Calculated properties

r²SCAN+rVV10 gives MnS2 (space group R-3m) a mean electron effective mass of 1.00 m_e.
r²SCAN+rVV10 gives monoclinic C₂H₄CdIN₅ (space group P2₁/c) a calculated least direct gap with spin-orbit coupling of 3.67 eV.